DFT results

Nb1 Ru2 Ta3 in C2/m by r²SCAN => DOS near E_F (about ±0.4 eV) 0.768 states/eV per atom, energy relative to the Amm2 ordering -0.567 meV/atom
S3 Sb1 in P-1, keeping the VS3 lattice by r2SCAN+rVV10 => DOS near E_F (about ±0.4 eV) 0.280 states/eV per atom
F5 Sn1 V1 in Immm, spin-unpolarized by GAM => DOS near E_F (about ±0.4 eV) 0.962 states/eV per atom
Au8 Cd3 in C2/m, keeping the Au8Ag3 lattice by HSE06 => DOS near E_F (about ±0.4 eV) 0.240 states/eV per atom
Ru1 Si1 Zr1 in Pnma, +2.4% strain along [001], no Poisson relaxation by HSE06 => DOS near E_F (about ±0.4 eV) 0.238 states/eV per atom
Ca4 Ge1 Ni4 Si3 in R3, keeping the Ca4Pt4Si3Ge lattice by v2-sregTM => DOS near E_F (about ±0.4 eV) 0.435 states/eV per atom
Hf1 Se5 Te5 Zr4 in P3m1 by SCAN+rVV10 => DOS near E_F (about ±0.4 eV) 0.225 states/eV per atom
C1 Cr1 N2 V2 in Fmmm, under biaxial strain of -1% in the (001) plane by HSE06 => DOS near E_F (about ±0.4 eV) 0.204 states/eV per atom, spin polarisation in the vicinity of the Fermi level 12.46 %, highest spin magnetic moment among all atomic sites 2.028 μ_B